First-principles data

MnFeZr2O5N in P31m; r²SCAN+U; atomic volume: 12 Å³ per atom
HfAg2GeO5 in P4/nmm; r2SCAN; atomic volume: 14 Å³ per atom
Ru7Si8 in R3; r2SCAN; atomic volume: 13 Å³ per atom
ordered CoSn0.5Ge0.5 in P-6m2; r2SCAN; atomic volume: 15 Å³ per atom
CuBa5C2O2 in P2/m; r2SCAN; atomic volume: 26 Å³ per atom
Mn3Zn2Ge5 in Cmcm; r2SCAN; atomic volume: 17 Å³ per atom
Hf3LaAs4 in P-3m1; r²SCAN+rVV10; atomic volume: 22 Å³ per atom
PtIr2RuW in P4/nmm; r2SCAN; atomic volume: 15 Å³ per atom
Ta5C3 in C2/m; r2SCAN; atomic volume: 13 Å³ per atom
MgGeBi2 in P2/m; r²SCAN+rVV10; atomic volume: 28 Å³ per atom
HfAuBiTe4 in P-3m1; r²SCAN+rVV10; atomic volume: 31 Å³ per atom
Mn2Au3Sb3 in R3m; r²SCAN+rVV10; atomic volume: 23 Å³ per atom
Mo3As5 in C2/m; r²SCAN+rVV10; atomic volume: 17 Å³ per atom
ZrCa2O3 in C2/m; r2SCAN; atomic volume: 14 Å³ per atom
Y2IrO5 in P21/c; r2SCAN; atomic volume: 13 Å³ per atom
InAsO4 in Cmcm, no spin; r²SCAN+rVV10; atomic volume: 13 Å³ per atom